{"compound": "Ba-Cu-Au compound Ba3Cu2Au4", "space_group": "C2/m, No. 12", "method": "r2SCAN", "average atomic basin volume of barium from Bader analysis [Å3]": 26.8, "average atomic basin volume of copper from Bader analysis [Å3]": 20.6, "average atomic basin volume of gold from Bader analysis [Å3]": 30.8}
{"compound": "TlSe-type KInS2", "space_group": "I4/mcm", "method": "r2SCAN + SOC", "spin splitting of the valence band [meV]": 0.00, "α (VB spin splitting) [eV Å]": 0.00, "magnitude of the conduction-band spin splitting [meV]": 0.00, "k-linear conduction-band spin-splitting coefficient [eV Å]": 0.00}
{"compound": "MgNiSnO4 (magnesium nickel tin oxide)", "space_group": "Imma, No. 74", "method": "r2SCAN+U", "total magnetic moment per atom [μB per atom]": 0.00}
{"compound": "Li2SrPuCl8 (lithium strontium plutonium chloride)", "space_group": "P-1, No. 2", "method": "r2SCAN+U", "local magnetic moment on Pu [μB]": 3.85}
{"compound": "RhAsP", "space_group": "P21", "method": "r2SCAN", "ΔE_hull [meV per atom]": 12, "atomisation energy per atom [eV per atom]": 4.54, "volumetric mass density [g cm⁻³]": 7.11}
{"compound": "La-Rh-Zn-In compound LaRhZnIn3", "space_group": "Pmma, No. 51", "method": "r2SCAN", "shortest Rh–Zn bond length [Å]": 2.49, "shortest Rh–In bond length [Å]": 2.80, "shortest La–Rh bond length [Å]": 3.14}
{"compound": "Fe4Ta2O9", "space_group": "Cc", "method": "HSE06", "max abs(m) in Fe atomic spheres [μB]": 3.44}
{"compound": "ZnFeSiO4", "space_group": "Cmcm, No. 63", "method": "r2SCAN+U", "C11 [GPa]": 205, "C12 [GPa]": 98.2, "C13 [GPa]": 78.1, "C22 [GPa]": 290, "C23 [GPa]": 158, "C33 [GPa]": 317}
{"compound": "SrCu2SiS4", "space_group": "I222, No. 23", "method": "r2SCAN", "average volume per atom [Å3/atom]": 20.3}
{"compound": "BaBi2O6 (barium bismuth oxide)", "space_group": "P-31m, No. 162", "method": "r2SCAN", "CBM effective mass [m_0]": 0.50}
{"compound": "SrGeV2O8", "space_group": "P-3", "method": "r2SCAN", "shortest V–O bond length [Å]": 1.64, "shortest Ge–O bond length [Å]": 1.87, "shortest Sr–O bond length [Å]": 2.69}
{"compound": "Y-Ru-Ga compound Y3Ru2Ga4", "space_group": "C2/m, No. 12", "method": "r2SCAN", "energy width ΔE of the hyperbolic window [eV]": 0.00, "average imaginary part of the interband relative permittivity (800–2500 nm)": 40}
{"compound": "C24H42As2Cl2Pt", "space_group": "P-1", "method": "r2SCAN+rVV10", "C11 [GPa]": 18.8, "C12 [GPa]": 9.7, "C13 [GPa]": 11.2, "C22 [GPa]": 17.8, "C23 [GPa]": 7.9, "C33 [GPa]": 16.2}
{"compound": "triple perovskite barium nickel niobate", "method": "GW (G0W0@r2SCAN)", "theoretical direct band gap [eV]": 3.91, "theoretical E_g (with SOC) [eV]": 3.75, "Z(VBM)": 0.68, "quasiparticle weight at the conduction band minimum": 0.78}
{"compound": "Zr-Ru-Al compound Zr2RuAl3", "space_group": "R-3m, No. 166", "method": "r2SCAN", "electric field gradient V_zz at Zr [×10²¹ V/m²]": 0.96, "(V_xx − V_yy)/V_zz at the Zr site": 0.00, "unsigned quadrupole coupling constant (QCC) of Zr [MHz]": 4.11, "highest Zr NQR frequency [MHz]": 1.23, "electric field gradient V_zz at Ru [×10²¹ V/m²]": 4.42, "(V_xx − V_yy)/V_zz at the Ru site": 0.00}
{"compound": "TbCr6Ge6", "space_group": "Amm2", "method": "r2SCAN", "elastic shear modulus [GPa]": 78.8, "Young modulus [GPa]": 179, "transverse contraction ratio": 0.14, "volumetric mass density [g cm⁻³]": 7.30, "bulk modulus [GPa]": 77.6, "Ranganathan–Ostoja-Starzewski anisotropy index": 0.29}